Computed values

HfRu2Si2 in I4/mmm
functional: HSE06 hybrid DFT
average DOS within approximately ±0.4 eV of the Fermi level: 0.260 states/eV per atom

TiTa8 in I4/mmm
functional: r2SCAN meta-GGA
cell volume per atom: 17.9 Å³ per atom